DFT (r2SCAN) gives AgTaTeO6 in P-31c (at 600 K) a κ_lat (a axis) of 1.6 W m-1 K-1, a κL along b of 1.6 W m-1 K-1 and a c-axis lattice thermal conductivity of 0.54 W m-1 K-1.
r2SCAN+U predicts that SrMnO2I in Cmcm (at 300 K) has a lattice component of thermal conductivity (κl) of 4.0 W m-1 K-1, an isotopically pure κph of 4.0 W m-1 K-1, a lattice thermal conductivity at a grain size of 100 nm of 3.4 W m-1 K-1, a thermal diffusivity α (lattice only) of 2.5 mm²/s, a constant-volume volumetric heat capacity ρc_v of 1.62 MJ/(m³ K) and an anharmonic phonon linewidth as a percentage of phonon frequency (weighted by heat capacity) of 2.0.